DFT results

Crystal & Case & Theory & Remark & Result \\
\hline
bilayer of α-In2Se3-type Ga2S3 (fourfold side down) on α-In2Se3-type Ga2S3 (fourfold side up) sliding from AcBbA BaAcB to AcBbA CbBaC stacking & stacking sequence read from the bottom up, capital letters denote anions & optB86b-vdW & not checked against measurements; sensitive to the choice of valence shells; a change to the β form may be easier than sliding & sliding barrier (out of AcBbA CbBaC stacking) 15.62 meV per unit cell; sliding barrier per area (out of AcBbA CbBaC stacking) 1.384 meV/Å²; sliding barrier (out of AcBbA BaAcB stacking) 13.12 meV per unit cell \\
0°-aligned WS2 bilayer undergoing interlayer slip from AbA-BcB to AbA-CaC stacking & P = 1 GPa along the layer normal, ABC notation starting at the bottom, uppercase for anion sites & rev-vdW-DF2 & not checked against measurements; sensitive to the choice of valence shells & interlayer slip barrier 21.31 meV per unit cell; barrier height per unit area along the sliding path 2.448 meV Å⁻²; theoretical shear strength for interlayer slip 676 MPa \\
parallel-aligned bilayer H-MoTe2 during the sliding transition from AbA-BcB to AbA-CaC & P = 2 GPa along the layer normal, ABC notation starting at the bottom, uppercase for anion sites & rev-vdW-DF2 & not checked against measurements; sensitive to the choice of valence shells & interlayer slip barrier 41.84 meV per unit cell; barrier height per unit area along the sliding path 3.893 meV Å⁻²; theoretical shear strength for interlayer slip 965 MPa \\
bilayer of α-In2Se3 (fourfold side up) on α-In2Se3 (fourfold side down) sliding from AbBcA BcAaB to AbBcA CaBbC stacking & stacking sequence read from the bottom up, capital letters denote anions & rev-vdW-DF2 & not checked against measurements; sensitive to the choice of valence shells; a change to the β form may be easier than sliding & sliding barrier (out of AbBcA BcAaB stacking) 35.28 meV per unit cell; sliding barrier per area (out of AbBcA BcAaB stacking) 2.476 meV/Å²; sliding barrier (out of AbBcA CaBbC stacking) 15.07 meV per unit cell \\
antiparallel-stacked ZrSe2 bilayer (interlayer sliding, AbC AcB → AbC BaC) & P = 2 GPa along the layer normal, ABC notation starting at the bottom, uppercase for anion sites & rev-vdW-DF2 & not checked against measurements; sensitive to the choice of valence shells & interlayer slip barrier 25.09 meV per unit cell; barrier height per unit area along the sliding path 2.040 meV Å⁻²; theoretical shear strength for interlayer slip 470 MPa \\
antiparallel-stacked PtSe2 bilayer (interlayer sliding, AbC AcB → AbC BaC) & P = 8 GPa along the layer normal, ABC notation starting at the bottom, uppercase for anion sites & rev-vdW-DF2 & not checked against measurements; sensitive to the choice of valence shells & interlayer slip barrier 98.26 meV per unit cell; barrier height per unit area along the sliding path 8.231 meV Å⁻²; theoretical shear strength for interlayer slip 1898 MPa \\
bilayer of α-In2Se3-type In2S3 (fourfold side down) on α-In2Se3-type In2S3 (fourfold side up) sliding from AcBbA BaAcB to AcBbA CbBaC stacking & stacking sequence read from the bottom up, capital letters denote anions & optB86b-vdW & not checked against measurements; a layer's own planes slip at some shifts, so it may keep its form only by symmetry; sensitive to the choice of valence shells; a change to the β form may be easier than sliding & sliding barrier (out of AcBbA CbBaC stacking) 21.36 meV per unit cell; sliding barrier per area (out of AcBbA CbBaC stacking) 1.637 meV/Å²; sliding barrier (out of AcBbA BaAcB stacking) 18.93 meV per unit cell \\
bilayer of α-In2Se3-type Ga2Se3 (fourfold side up) on α-In2Se3-type Ga2Se3 (fourfold side down) sliding from AbBcA BcAaB to AbBcA CaBbC stacking & stacking sequence read from the bottom up, capital letters denote anions & r2SCAN+rVV10 & not checked against measurements; rough, as the fitted sliding curve is poor; a change to the β form may be easier than sliding & sliding barrier (out of AbBcA BcAaB stacking) 20.31 meV per unit cell; sliding barrier per area (out of AbBcA BcAaB stacking) 1.645 meV/Å²; sliding barrier (out of AbBcA CaBbC stacking) 12.41 meV per unit cell \\
0°-aligned MoSe2 bilayer undergoing interlayer slip from AbA-BcB to AbA-CaC stacking & P = 1 GPa along the layer normal, ABC notation starting at the bottom, uppercase for anion sites & optB86b-vdW & not checked against measurements; sensitive to the choice of valence shells & interlayer slip barrier 23.64 meV per unit cell; barrier height per unit area along the sliding path 2.520 meV Å⁻²; theoretical shear strength for interlayer slip 670 MPa \\
parallel-stacked bilayer BN sliding from the Ab Bc to the Ab Ca configuration & P = 2 GPa along the layer normal, ABC notation starting at the bottom, uppercase for anion sites & optB86b-vdW & not checked against measurements; sensitive to the choice of valence shells & interlayer slip barrier 6.92 meV per unit cell; barrier height per unit area along the sliding path 1.268 meV Å⁻²; theoretical shear strength for interlayer slip 435 MPa \\
sliding vdW homobilayer of InSe (0° twist, initial stacking AbbA BccB, final stacking AbbA CaaC) & P = 4 GPa along the layer normal, ABC notation starting at the bottom, uppercase for anion sites & optB86b-vdW & not checked against measurements; sensitive to the choice of valence shells & interlayer slip barrier 67.13 meV per unit cell; barrier height per unit area along the sliding path 4.792 meV Å⁻²; theoretical shear strength for interlayer slip 1034 MPa \\
parallel-oriented vdW heterobilayer of CdBr2 on InSe whose stacking order changes from AbbA BcA to AbbA CaB by in-plane translation & stacking written from the bottom layer up, anion sites capitalized, lattice mismatch fully accommodated by strain & r2SCAN+rVV10 & not checked against measurements & sliding barrier (out of AbbA BcA stacking) 15.49 meV per unit cell; sliding barrier per area (out of AbbA BcA stacking) 1.123 meV/Å²; sliding barrier (out of AbbA CaB stacking) 15.41 meV per unit cell; peak interlayer shear stress (out of AbbA BcA stacking) 240 MPa \\
antiparallel bilayer of Bi2Se3 on InSe sliding from AbbA BaCbA to AbbA CbAcB stacking & stacking written from the bottom layer up, anion sites capitalized, lattice mismatch fully accommodated by strain & r2SCAN+rVV10 & not checked against measurements & sliding barrier (out of AbbA CbAcB stacking) 23.49 meV per unit cell; sliding barrier per area (out of AbbA CbAcB stacking) 1.636 meV/Å²; sliding barrier (out of AbbA BaCbA stacking) 17.27 meV per unit cell; peak interlayer shear stress (out of AbbA CbAcB stacking) 356 MPa \\
antiparallel-stacked HfSe2 bilayer (interlayer sliding, AbC AcB → AbC BaC) & P = 1 GPa along the layer normal, ABC notation starting at the bottom, uppercase for anion sites & rev-vdW-DF2 & not checked against measurements; sensitive to the choice of valence shells & interlayer slip barrier 19.24 meV per unit cell; barrier height per unit area along the sliding path 1.593 meV Å⁻²; theoretical shear strength for interlayer slip 372 MPa \\